First-principles data

MnNbP2O6 in P1
functional: r2SCAN+U+rVV10
remark: the magnetic order is undecided
maximum on-site magnetic moment: 4.28 μB
net magnetization: 0.00 T
modulus of the electron spin polarization P(EF): 0.00 %
energy by which FM order is favored over the best competing order: -4 meV per magnetic atom

V5Pd2Au4 in I4/mmm
functional: r2SCAN
mean atomic volume: 16 Å^3/atom

TaRh in P4/mmm
functional: r2SCAN
mean atomic volume: 16 Å^3/atom

La2YCuO5 in P-3m1
functional: r2SCAN
density: 5.43 g/cm³
energy relative to competing phases: 31 meV atom⁻¹
atomisation energy per atom: 6.53 eV per atom